{"compound": "tetragonal ZrInSn2", "space_group": "P4/mmm, No. 123", "system": "(110) facet, 8.2 Å thick", "method": "mBEEF", "remark": "doubtful: it includes the strain energy of another functional's geometry", "surface energy [J/m²]": 0.7}
{"compound": "orthorhombic ordered Mg0.2Cd0.2Hg0.6Te", "space_group": "Imm2, No. 44", "system": "(010) facet, 6.9 Å thick", "method": "AM05", "remark": "doubtful: it includes the strain energy of another functional's geometry", "surface energy [J/m²]": 0.3}
{"compound": "LaNiAu2", "space_group": "Cmcm", "system": "(001) surface, 11.2 Å film", "method": "r2SCAN+rVV10", "surface energy [J/m²]": 1.5}
{"compound": "hexagonal CoCu3", "space_group": "P-6m2, No. 187", "system": "(11-20) facet, 7.5 Å thick", "method": "EAM (force field)", "surface energy [J/m²]": 1.8}
{"compound": "tetragonal Ti4Co", "space_group": "I4/m, No. 87", "system": "(100) facet, 3.5 Å thick", "method": "BEEF-vdW", "remark": "doubtful: it includes the strain energy of another functional's geometry", "surface energy [J/m²]": 2.1}
{"compound": "pseudobrookite-type FeTi2O5", "system": "(001) facet, 20.0 Å thick", "method": "DFT-PBEsol", "surface energy [J/m²]": 1.1}
{"compound": "orthorhombic ScPtGe", "space_group": "Pnma, No. 62", "system": "(001) facet, 3.7 Å thick", "method": "DFT-PBEsol", "surface energy [J/m²]": 1.7}
{"compound": "monoclinic CoNi2Si6", "space_group": "C2/m, No. 12", "system": "(100) facet, 5.7 Å thick", "method": "MACE-MPA-0 (machine-learned potential)", "surface energy [J/m²]": 1.4}
{"compound": "CsCl-type NpAs", "system": "(110) facet, 9.7 Å thick", "method": "DFT-PBEsol", "surface energy [J/m²]": 1.1}
{"compound": "W7Ag", "space_group": "Cmmm", "system": "(010) surface, 6.6 Å film", "method": "r2SCAN+rVV10+SOC", "remark": "doubtful: it includes the strain energy of another functional's geometry", "surface energy [J/m²]": 3.5}
{"compound": "Co2PdSi2", "space_group": "P4/mbm", "system": "(100) surface, 9.9 Å film", "method": "DFT-PBEsol", "surface energy [J/m²]": 2.5}
{"compound": "rhombohedral Au", "space_group": "R-3m, No. 166", "system": "(0001) facet, 21.4 Å thick", "method": "DFT-PBEsol", "surface energy [J/m²]": 1.0, "experiment": "Au (Fm-3m): mean surface energy = 1.35 J/m²"}
{"compound": "AlB2-type CrB2", "system": "(11-20) facet, 7.4 Å thick", "method": "PET-OMat-S (machine-learned potential)", "surface energy [J/m²]": 2.6}
{"compound": "orthorhombic MgHg2Te3", "space_group": "Imm2, No. 44", "system": "(010) facet, 13.8 Å thick", "method": "DFT-PBEsol", "surface energy [J/m²]": 0.2}
{"compound": "Mg2SeTe", "space_group": "R-3m", "system": "(11-20) surface, 8.0 Å film", "method": "DFT-HSE06", "surface energy [J/m²]": 0.5}
{"compound": "monoclinic Nb4Pt", "space_group": "C2/m, No. 12", "system": "(100) facet, 19.9 Å thick", "method": "DFT-r2SCAN", "surface energy [J/m²]": 3.2}
{"compound": "orthorhombic Sr2ZnSb2", "space_group": "Cmc21, No. 36", "system": "(100) facet, 4.6 Å thick", "method": "DFT-PBEsol", "surface energy [J/m²]": 0.7}
{"compound": "monoclinic Pd5Sn", "space_group": "C2/m, No. 12", "system": "(100) facet, 12.4 Å thick", "method": "DFT-r2SCAN", "surface energy [J/m²]": 1.6}
{"compound": "VW4Si3", "space_group": "I4/mcm", "system": "(101) surface, 4.3 Å film", "method": "MACE-MPA-0 (machine-learned potential)", "surface energy [J/m²]": 2.1}
{"compound": "orthorhombic ordered Mg0.75Zn0.25O", "space_group": "Imm2, No. 44", "system": "(100) facet, 8.7 Å thick", "method": "DFT-PBEsol", "surface energy [J/m²]": 1.2}
{"compound": "rhombohedral ScCuO2", "system": "(11-20) facet, 4.8 Å thick", "method": "r2SCAN+D3(BJ)-ATM", "surface energy [J/m²]": 1.5}
{"compound": "cubic Nb4SnSe8", "space_group": "F-43m, No. 216", "system": "(001) facet, 5.3 Å thick", "method": "r2SCAN+SOC", "remark": "doubtful: it includes the strain energy of another functional's geometry", "surface energy [J/m²]": 0.3}
{"compound": "orthorhombic Fe6Pt5Ni", "space_group": "Immm, No. 71", "system": "(001) facet, 5.6 Å thick", "method": "PET-OMat-S (machine-learned potential)", "surface energy [J/m²]": 2.1}
{"compound": "tetragonal BaMg2AuAg", "space_group": "I4mm, No. 107", "system": "(100) facet, 8.9 Å thick", "method": "DFT-r2SCAN", "surface energy [J/m²]": 0.7}
{"compound": "DyNbO4", "space_group": "C2/c", "system": "(010) surface, 5.5 Å film", "method": "SevenNet-l3i5+D3(BJ) (machine-learned potential)", "surface energy [J/m²]": 1.4}
{"compound": "tetragonal Y4Sc3", "space_group": "I4/mmm, No. 139", "system": "(100) facet, 8.5 Å thick", "method": "DFT-PBEsol", "surface energy [J/m²]": 1.2}
{"compound": "In4GaP5", "space_group": "I-4", "system": "(100) surface, 18.3 Å film", "method": "r2SCAN+D3(BJ)-ATM", "remark": "doubtful: it includes the strain energy of another functional's geometry", "surface energy [J/m²]": 1.2}
{"compound": "MgHf2C", "space_group": "R-3m", "system": "(11-20) surface, 4.9 Å film", "method": "TM", "remark": "doubtful: it includes the strain energy of another functional's geometry", "surface energy [J/m²]": 2.4}
{"compound": "cubic TaCoCuAl", "space_group": "F-43m, No. 216", "system": "(110) facet, 8.4 Å thick", "method": "OFR2", "remark": "doubtful: it includes the strain energy of another functional's geometry", "surface energy [J/m²]": 2.3}
{"compound": "Ca3Au2AgIn3", "space_group": "P-62m", "system": "(10-10) surface, 6.8 Å film", "method": "r2SCAN+SOC", "remark": "doubtful: it includes the strain energy of another functional's geometry", "surface energy [J/m²]": 1.0}
{"compound": "monoclinic Ag2CdSiSSe3", "space_group": "Cm, No. 8", "system": "(010) facet, 8.2 Å thick", "method": "r2SCAN+D3(BJ)-ATM", "surface energy [J/m²]": 0.5}
{"compound": "rhombohedral HgZn2S2Se", "space_group": "R3m, No. 160", "system": "(11-20) facet, 5.9 Å thick", "method": "DFT (LDA)", "remark": "doubtful: it includes the strain energy of another functional's geometry", "surface energy [J/m²]": 0.5}